Formula & Symmetry & Theory & Theoretical direct band gap with SOC [eV] \\
\hline
C$_{14}$H$_{12}$Cl$_{2}$N$_{2}$O$_{2}$Os & C2/c & r²SCAN+rVV10 & 2.23 \\
AgBi(SeO$_{4}$)$_{2}$ & I-4 & r2SCAN & 1.76 \\